With PBEsol ΔSCF on r²SCAN+rVV10 geometries, we obtain for a surface Ti atom (bonded to 5 O, and to F of the adsorbate; 0.8 Å below the adsorbate-free surface's top heavy atom) beside intact adsorbed CHF3 on bare anatase TiO2(101) (coverage 0.86 per nm²) (remark: its lab check passed, but had no case like this; less sure for a transition metal in a compound) a titanium 2p3/2 core-electron binding energy shift (ΔCEBE) from the same level in the substrate of -0.02 eV.